DFT results

formula & symmetry & case & method & remark & result \\
\hline
monoclinic HfO2 & P21/c & La on Hf's site, net spin 1 μB at charge 0 and 0 μB at charge -1 & DD-r²SCAN & the host also self-traps holes; from an extrapolated curve; such barriers missed their lab check, and real ones can be far lower & classical capture barrier from the configuration-coordinate curves (hole capture at charge -1) 0.00 eV; Marcus capture barrier (hole capture at charge -1) 0.01 eV \\
freestanding ZrO2 membrane with (001) faces and 2 cation layers, derived from the tetragonal P42/nmc polymorph & - & 3.6 × 3.6 × 5.2 Å cell setting, bare surfaces, lateral lattice parameters relaxed, areas from the unrelaxed slab & one-shot HSE06 on r²SCAN+rVV10 orbitals and geometries & not checked against measurements & surface energy (mean of both faces) 0.59 J/m2; energy relative to the bulk monoclinic (P21/c) phase 570.5 meV per cation; energy of the crystal that it was cut from relative to the bulk monoclinic (P21/c) phase 96.6 meV per cation \\
Ca-Ge co-doped wurtzite GaN with 16.7% Ca and 16.7% Ge on the cation sites & - & zero external stress, random alloy modelled by one Ga32Ca8Ge8N48 SQS, no domain walls & hybrid DFT (HSE06) & not checked against measurements & piezoelectric constant e33 0.77 C/m²; piezoelectric constant e31 -0.43 C/m²; piezoelectric constant e15 -0.29 C/m²; piezoelectric constant e31,f of a clamped film -0.70 C/m² \\
Nb at the coincidence interface of Mo(110) with Ru(0001) & - & one solute atom per 1.05 nm², matched at 15:16 surface cells, rotated by 24.7°, Ru strained by 3% and 0.9% & DFT (r2SCAN) & not checked against measurements; an idealized interface, with no sites tried inside the Ru & free-surface segregation energy from a substitutional site in bulk Mo (negative if bound) (solute on the Mo fracture surface) -0.19 eV \\
InGaZnO4 (amorphous, low density, 5.53 g/cm³) & - & Ga atom (bonded to 4 O; 2.07 Å from the defect) at an O vacancy (charge +2; the missing O was bonded to 3 In and 1 Ga; nearest metals Ga at 2.1 Å, In at 2.3 Å, In at 2.6 Å, In at 2.6 Å and Ga at 3.3 Å) & DFT (r2SCAN) & such values missed their lab check; a learned potential made the glass; includes a lasting rearrangement of the glass & quadrupole coupling C_Q of ⁷¹Ga 23.7 MHz; field-gradient asymmetry η 0.80 \\
gas-phase dissociation GaCl(NMe2)2⁻ → Ga(NMe2)2⁻ + Cl & - & - & ωB97M-V//ωB97X-D3(BJ) & not checked against measurements & dissociation energy at 0 K 3.50 eV \\
Ru(0001) (clean surface) & - & reaction [C5H7O2]* + Ru(PhEt)(Et-chd) → [C5H7O2]Ru(PhEt)* + Et-chd (Ru(PhEt)(Et-chd) = (1-ethyl-1,4-cyclohexadiene)(ethylbenzene)ruthenium) at a full inhibitor layer of acetylacetone (enol) (bound by Hacac → C5H7O2* + ½ H2; 2.5 per nm²), 1.57 nm² surface unit cell & r²SCAN+rVV10 & not checked against measurements; from a constrained structure, not a true saddle; the constraint may raise the top; the true top may be higher & transition-state energy (relative to the separated reactants) 1.67 eV; activation barrier (from the adsorbed state) 2.71 eV \\
aqueous cleavage of the Si-F bond of Si(OSiH3)(OH)2-F (a cluster model of fluorinated SiO2) by OH⁻ & - & 3 additional explicit water molecules, 1 M etchant, associative mechanism & ωB97M-V/C-PCM//B3LYP-D4 & this method missed its lab check & Gibbs energy of the reactant complex relative to the separated reactants (25 °C) -27.3 kJ/mol; Gibbs energy of the first transition state relative to the separated reactants (Si-O forms and 2 H transfers, 25 °C) 17.5 kJ/mol; Gibbs energy of the intermediate relative to the separated reactants (adduct, 25 °C) -30.2 kJ/mol; Gibbs energy of the second transition state relative to the separated reactants (Si-F breaks, 25 °C) -19.1 kJ/mol; Gibbs energy of the product complex relative to the separated reactants (25 °C) -47.0 kJ/mol \\
post-abstraction complex for TaBr5 + SiH3 → TaBr4 + SiH3Br (gas phase) & - & doublet spin state & ωB97X-D3(BJ) & - & entropy at 298 K and 1 bar relative to the separated reactants -130.0 J/(mol K); total Hirshfeld charge on the first reactant's atoms -0.16 e; net spin population on the first reactant's atoms 0.99 \\
amorphous SiO2 on an amorphous InGaZnO4 substrate (structural model 2) & - & model's 35 Si atoms bonded to four O in the amorphous SiO2 in a stack & PBEsol on HSE06 geometries & atoms' shifts narrowly missed their lab check; one small model of the interface; the frozen core made Si's shifts 12% too large in test molecules & mean initial-state Si 2p binding-energy shift (relative to the mean line inside the amorphous SiO2) -0.06 eV; lowest initial-state Si 2p binding-energy shift (relative to the mean line inside the amorphous SiO2) -0.89 eV; highest initial-state Si 2p binding-energy shift (relative to the mean line inside the amorphous SiO2) 0.62 eV \\
gas-phase dissociative ionization e⁻ + SiMe2(NCO) → SiMe2 + NCO⁺ + 2 e⁻ & - & - & ωB97M-V//ωB97X-D3(BJ) & not checked against measurements & thermochemical threshold energy at 0 K 15.61 eV \\
polar orthorhombic (Pca21) HfO2 with Ba on 3.12% of the cation sites and compensating vacancies on 1.56% of the O sites & - & (001) film at 0% biaxial strain, one quasi-random Hf31BaO63 cell, uniform polarization reversal with oxygen crossing the cation planes, through Pbcm & DFT (r2SCAN) & not checked against measurements & switching barrier 172.1 meV per formula unit; energy of the reversed state relative to the start, with the dopants left in place -0.1 meV per formula unit; spontaneous polarization (half the charge switched along c) 66.3 μC/cm² \\